First-principles data

At the DFT (PBEsol) level, a freestanding sheet of ReSeTe (in the WSeTe lattice) (remark: doubtful) shows an E_vac − EF of 3.8 eV.
At the DFT (PBEsol) level, a sheet of TaSnS4 (on the lattice of TaSnSe4) shows an E_vac − EF of 5.7 eV.